[r²SCAN] Ba2Sc8Mg3Ir5 (I4/mmm), (001) surface: surface energy = 0.2 J/m2
[PBEsol] Ca2Y3Ge3 (P63/mcm), (10-12) surface: surface energy = 0.9 J/m2